DFT results

- NiAs-type BiRh: HSE06 HSE06 bulk modulus 137 GPa, G_HSE06 50 GPa, HSE06 Young's modulus 133 GPa